Within MS2, AlTaNi2 (space group P4/mmm, No. 123) is found to have a D(E) averaged from about 0.2 eV below to about 0.2 eV above EF of 0.688 states/eV per atom.

RuNiCu (space group Imm2, No. 44) (under uniaxial strain of +0.8% in the [010] direction) was studied in r²SCAN, where its D(E) averaged from about 0.2 eV below to about 0.2 eV above EF equals 1.407 states/eV per atom, its average band velocity magnitude at EF equals 2.127 10⁵ m/s, its total energy per atom referenced to zero strain equals 0.242 meV per atom and its applied uniaxial stress (σ > 0 for tension) equals 0.861 GPa.

BaIrRh2In4 (space group R-3m, No. 166) was studied in HSE06, where its D(E) averaged from about 0.2 eV below to about 0.2 eV above EF equals 0.409 states/eV per atom, its Hill-averaged shear modulus GH equals 41.83 GPa, its aggregate Young's modulus Y (VRH) equals 105.4 GPa, its elastic stiffness constant C11 equals 171.9 GPa, its elastic stiffness constant C12 equals 65.30 GPa and its elastic stiffness constant C13 equals 36.76 GPa.

Within LDA, Cs3PbSb3 (space group Cm) is found to have a D(E) averaged from about 0.2 eV below to about 0.2 eV above EF of 0.141 states/eV per atom.

germanium carbide (space group P3m1, No. 156) was studied in GGA-PBEsol, where its D(E) averaged from about 0.2 eV below to about 0.2 eV above EF equals 0.191 states/eV per atom.

Pb2HgSeTe2 (space group I4/mmm) was studied in optB88-vdW+U, where its D(E) averaged from about 0.2 eV below to about 0.2 eV above EF equals 0.219 states/eV per atom.

Within r²SCAN, VTiTaGe3 (space group Imm2, No. 44) (at 10 GPa) is found to have a D(E) averaged from about 0.2 eV below to about 0.2 eV above EF of 0.685 states/eV per atom.

Ru3CoAl4 (space group Cmmm, No. 65) was studied in r2SCAN-L, where its D(E) averaged from about 0.2 eV below to about 0.2 eV above EF equals 0.703 states/eV per atom.

Rb2LiCdF6 (space group Fm-3m, No. 225) was studied in optB88-vdW, where its D(E) averaged from about 0.2 eV below to about 0.2 eV above EF equals 0.860 states/eV per atom.

Within r²SCAN, PdNiCu3 (space group C2/c) (on the lattice of PdAuCu3) is found to have a D(E) averaged from about 0.2 eV below to about 0.2 eV above EF of 0.697 states/eV per atom.

Within LDA, V6WMo (space group P4/mmm, No. 123) is found to have a D(E) averaged from about 0.2 eV below to about 0.2 eV above EF of 1.435 states/eV per atom.

Ni2InSn2 (space group P3m1, No. 156) was studied in LDA, where its D(E) averaged from about 0.2 eV below to about 0.2 eV above EF equals 0.533 states/eV per atom.